According to r²SCAN, the (11-20) surface of Fe3Co2Ga3 (space group R3m) has a surface energy of 1.48 J/m².

At the r²SCAN level, the (0001) surface of Fe8Ga7BTe8O48 (space group P3) (remark: may be polar) shows a surface energy of 1.17 J/m².

At the r²SCAN level, the (001) surface of YTa3N6 (space group P21/m) (remark: may be polar) shows a surface energy of 1.40 J/m².

According to r2SCAN+rVV10, Ba3MgTl(011) (space group #26) has a surface energy of 0.50 J/m².

At the r²SCAN level, Ca4OsN4(102) (space group #2) shows a surface energy of 0.88 J/m².

According to r²SCAN, TiW2Re(331) (space group #216) has a surface energy of 3.50 J/m².

According to r²SCAN, Mg2Ge3O8(210) (space group #212) has a surface energy of 1.33 J/m².

According to r²SCAN, the (010) surface of RuAsTe (space group P21/c) has a surface energy of 1.12 J/m².